DFT results

We ran DFT-r2SCAN on Zr6WGa2 in P-62m, #189 and found that its per-atom electron population of the occupied Zr(4d) states is 3.0, its band center ε_4d − EF of occupied Zr states is -1.56 eV, its per-atom electron population of the occupied W(5d) states is 5.1, its band center ε_5d − EF of occupied W states is -2.07 eV, its per-atom electron population of the occupied Ga(4s) states is 1.2 and its band center ε_4s − EF of occupied Ga states is -6.39 eV.
We ran DFT-r2SCAN on SRO in C2/c, #15 and found that its per-atom electron population of the occupied Ru(4d) states is 5.9, its band center ε_4d − EF of occupied Ru states is -3.90 eV, its per-atom electron population of the occupied O(2p) states is 5.0 and its band center ε_2p − EF of occupied O states is -4.53 eV.
We ran r2SCAN+rVV10 on C16H18N4Na2O12V2 in P-1, #2 and found that its per-atom electron population of the occupied V(3d) states is 3.0, its centroid of the occupied V 3d PDOS (E_VBM = 0) is -3.89 eV, its per-atom electron population of the occupied C(2p) states is 2.6, its centroid of the occupied C 2p PDOS (E_VBM = 0) is -5.19 eV, its per-atom electron population of the occupied O(2p) states is 4.8 and its centroid of the occupied O 2p PDOS (E_VBM = 0) is -3.86 eV.
We ran r2SCAN+rVV10 on Ba3ZnGa in Cmcm, #63 and found that its per-atom electron population of the occupied Ba(5p) states is 6.0, its band center ε_5p − EF of occupied Ba states is -14.17 eV, its per-atom electron population of the occupied Zn(3d) states is 10, its band center ε_3d − EF of occupied Zn states is -7.29 eV, its per-atom electron population of the occupied Ga(4s) states is 1.7 and its band center ε_4s − EF of occupied Ga states is -5.51 eV.
When SrMg6In6 in Immm, #71 is calculated with DFT-r2SCAN, the per-atom electron population of the occupied In(5s) states is 1.5, the band center ε_5s − EF of occupied In states is -5.26 eV, the per-atom electron population of the occupied In(5p) states is 2.7 and the band center ε_5p − EF of occupied In states is -2.50 eV.
When sodium magnesium phosphate in Pnma, #62 is calculated with DFT-r2SCAN, the per-atom electron population of the occupied P(3p) states is 1.0, the centroid of the occupied P 3p PDOS (E_VBM = 0) is -4.78 eV, the per-atom electron population of the occupied O(2p) states is 5.2 and the centroid of the occupied O 2p PDOS (E_VBM = 0) is -2.48 eV.
When ScIrSn in P63/mmc is calculated with DFT-r2SCAN, the per-atom electron population of the occupied Sn(5p) states is 2.9 and the band center ε_5p − EF of occupied Sn states is -3.67 eV.
We ran DFT-r2SCAN on Nb14RhZn in Cmmm, #65 and found that its per-atom electron population of the occupied Nb(4d) states is 4.3, its band center ε_4d − EF of occupied Nb states is -1.79 eV, its per-atom electron population of the occupied Rh(4d) states is 8.1, its band center ε_4d − EF of occupied Rh states is -3.29 eV, its per-atom electron population of the occupied Zn(3d) states is 9.9 and its band center ε_3d − EF of occupied Zn states is -7.23 eV.
We ran DFT-r2SCAN on Sr3Zn8 in Immm, #71 and found that its per-atom electron population of the occupied Zn(3d) states is 10 and its band center ε_3d − EF of occupied Zn states is -7.38 eV.
When Sr6(Te2O6)(TeO3)2Br4 in C2/m is calculated with DFT-r2SCAN, the per-atom electron population of the occupied O(2p) states is 5.1 and the centroid of the occupied O 2p PDOS (E_VBM = 0) is -2.16 eV.
When SrSn(AsO4)2 in P-3 is calculated with DFT-r2SCAN, the per-atom electron population of the occupied As(4p) states is 1.2, the centroid of the occupied As 4p PDOS (E_VBM = 0) is -4.57 eV, the per-atom electron population of the occupied O(2p) states is 5.0 and the centroid of the occupied O 2p PDOS (E_VBM = 0) is -2.33 eV.
When Ca3PI3 in I4_132, #214 is calculated with r2SCAN+rVV10, the per-atom electron population of the occupied P(3p) states is 5.0, the centroid of the occupied P 3p PDOS (E_VBM = 0) is -0.40 eV, the per-atom electron population of the occupied I(5p) states is 5.7 and the centroid of the occupied I 5p PDOS (E_VBM = 0) is -2.50 eV.
When La4InGe2 in I-42d is calculated with DFT-r2SCAN, the per-atom electron population of the occupied In(5p) states is 2.2, the band center ε_5p − EF of occupied In states is -0.81 eV, the per-atom electron population of the occupied Ge(4s) states is 1.4, the band center ε_4s − EF of occupied Ge states is -7.55 eV, the per-atom electron population of the occupied Ge(4p) states is 3.0 and the band center ε_4p − EF of occupied Ge states is -1.39 eV.
When ordered Hf0.5Zr0.5S2 in C2/m, #12 is calculated with r2SCAN+rVV10, the per-atom electron population of the occupied Hf(5d) states is 2.6, the per-atom electron population of the occupied Zr(4d) states is 2.6, the per-atom electron population of the occupied S(3p) states is 4.6 and the centroid of the occupied S 3p PDOS (E_VBM = 0) is -2.35 eV.
When TaV3Ga2 in C2/m, #12 is calculated with DFT-r2SCAN, the per-atom electron population of the occupied Ga(4p) states is 2.5 and the band center ε_4p − EF of occupied Ga states is -3.19 eV.
When CaPd3 in Pm-3m, #221 is calculated with DFT-r2SCAN, the per-atom electron population of the occupied Pd(4d) states is 9.5 and the band center ε_4d − EF of occupied Pd states is -2.25 eV.
We ran DFT-r2SCAN on AgIn5Ga4 in P4/mmm, #123 and found that its per-atom electron population of the occupied Ag(4d) states is 9.8, its band center ε_4d − EF of occupied Ag states is -5.21 eV, its per-atom electron population of the occupied In(5s) states is 1.2, its band center ε_5s − EF of occupied In states is -4.84 eV, its per-atom electron population of the occupied In(5p) states is 1.8 and its band center ε_5p − EF of occupied In states is -3.99 eV.
We ran DFT-r2SCAN on KPaOS2 in P4/mmm and found that its per-atom electron population of the occupied K(3p) states is 6.0, its centroid of the occupied K 3p PDOS (E_VBM = 0) is -12.99 eV, its per-atom electron population of the occupied Pa(6d) states is 2.3, its centroid of the occupied Pa 6d PDOS (E_VBM = 0) is -4.19 eV, its per-atom electron population of the occupied Pa(5f) states is 1.6 and its centroid of the occupied Pa 5f PDOS (E_VBM = 0) is -2.32 eV.
When Au4GaSn in C2/m is calculated with DFT-r2SCAN, the per-atom electron population of the occupied Sn(5s) states is 1.7, the band center ε_5s − EF of occupied Sn states is -7.15 eV, the per-atom electron population of the occupied Sn(5p) states is 2.7 and the band center ε_5p − EF of occupied Sn states is -4.16 eV.
When RuZn13 in C2/m, #12 is calculated with DFT-r2SCAN, the per-atom electron population of the occupied Ru(4d) states is 8.2, the band center ε_4d − EF of occupied Ru states is -2.44 eV, the per-atom electron population of the occupied Zn(3d) states is 10 and the band center ε_3d − EF of occupied Zn states is -7.81 eV.
When Ru2AlGe in Pmma, #51 is calculated with DFT-r2SCAN, the per-atom electron population of the occupied Ge(4p) states is 2.5 and the band center ε_4p − EF of occupied Ge states is -4.56 eV.
When KMgNpCl6 in P-31c, #163 is calculated with r2SCAN+U, the per-atom electron population of the occupied K(3p) states is 6.0, the centroid of the occupied K 3p PDOS (E_VBM = 0) is -13.00 eV, the per-atom electron population of the occupied Np(6d) states is 1.6, the per-atom electron population of the occupied Np(5f) states is 4.2, the centroid of the occupied Np 5f PDOS (E_VBM = 0) is -0.19 eV and the per-atom electron population of the occupied Cl(3p) states is 5.6.
We ran DFT-r2SCAN on Ca2ScPd4Sn3 in P-4m2, #115 and found that its per-atom electron population of the occupied Sc(3d) states is 1.7, its band center ε_3d − EF of occupied Sc states is -2.08 eV, its per-atom electron population of the occupied Pd(4d) states is 9.4, its band center ε_4d − EF of occupied Pd states is -3.38 eV, its per-atom electron population of the occupied Sn(5s) states is 1.5 and its band center ε_5s − EF of occupied Sn states is -7.71 eV.
We ran DFT-r2SCAN on Zr4AuC2P in P-6m2, #187 and found that its per-atom electron population of the occupied Zr(4d) states is 2.9, its per-atom electron population of the occupied Au(5d) states is 9.6, its band center ε_5d − EF of occupied Au states is -5.05 eV, its per-atom electron population of the occupied C(2p) states is 3.3, its band center ε_2p − EF of occupied C states is -3.07 eV and its per-atom electron population of the occupied P(3p) states is 3.8.